O-bound bis(tert-butylimido)(dimethylamido)molybdenum fragment from the reaction of Mo(NtBu)2(NMe2)2 with surface O-H (byproduct HNMe2) on amorphous HfO2 having 6.7 OH per nm², H2 adsorbed, surface cell area 2.39 nm² by r2SCAN+rVV10 (remark: not checked against measurements; one patch of a glass that a learned potential made; the reference surface relaxed to a lower form) => molecular adsorption energy (negative if bound) -0.08 eV
a-SiO2 slab with 4.1 surface OH per nm², dicarbonyl(cyclopentadienyl)(ethyl)ruthenium adsorbed on a full inhibitor layer of acetic acid (bound by AcOH + OH* → C2H3O2* + H2O; 3.4 per nm²), less one molecule per cell,, surface cell area 1.45 nm² by r2SCAN+rVV10 (remark: not checked against measurements; one patch of a glass that a learned potential made; the slab has a lower form) => molecular adsorption energy (negative if bound) -0.75 eV
clean ruthenium (0001) surface, H2 adsorbed on a full inhibitor layer of isopropanol (bound by iPrOH → C3H7O* + ½ H2; 3.8 per nm²), surface cell area 1.57 nm² by RPBE//r2SCAN+rVV10 (remark: r2SCAN+rVV10 missed its lab check on layers' densities and losses; the adsorbed molecule has a nearly broken bond) => molecular adsorption energy (negative if bound) 0.06 eV
clean (100) surface of TiN, Mo(CO)6 adsorbed on a full inhibitor layer of HCOOH (bound by HCOOH → CHO2* + ½ H2; 5.6 per nm²), surface cell area 1.78 nm² by optB88-vdW//r2SCAN+rVV10 (remark: not checked against measurements; its electronic state is in doubt) => molecular adsorption energy (negative if bound) -0.42 eV
clean tungsten (110) surface, bis(cyclopentadienyl)dihydridomolybdenum adsorbed on a full inhibitor layer of butanethiol (bound by BuSH → C4H9S* + ½ H2; 6.1 per nm²), surface cell area 1.48 nm² by optB88-vdW//r2SCAN+rVV10 (remark: not checked against measurements) => molecular adsorption energy (negative if bound) -0.50 eV
clean copper (111) surface, triisobutylaluminium adsorbed on a full inhibitor layer of aniline (bound by aniline → C6H6N* + ½ H2; 5.4 per nm²), less one molecule per cell,, surface cell area 1.48 nm² by optB88-vdW//r2SCAN+rVV10 (remark: not checked against measurements) => molecular adsorption energy (negative if bound) -0.96 eV